First-principles data

PBEsol on HSE06 geometries gives a N vacancy complexed with Li substituting for Al in AlN (charge +2, spin 1/2, about Cs symmetry, nucleus: Al with 4 N at 1.89 to 1.90 Å, 2.87 Å from the atom with the most spin) (remark: the isotropic part lacks core polarization) a ²⁷Al Fermi contact coupling A_iso of 6.12 MHz and a ²⁷Al dipolar hyperfine coupling b (A∥ = a_iso + 2b) of 0.41 MHz.
r2SCAN on HSE06 geometries predicts that Hf on Al's site next to Zr on Al's site in α-Al2O3 (R-3c) (charge +1, spin 1/2, about C3 symmetry, nucleus: Al with 6 O at 1.81 to 2.01 Å, 3.65 Å from the atom with the most spin, mean of 3 alike) (remark: the isotropic part lacks core polarization) has a ²⁷Al Fermi contact coupling A_iso of 3.47 MHz and a ²⁷Al dipolar hyperfine coupling b (A∥ = a_iso + 2b) of 0.38 MHz.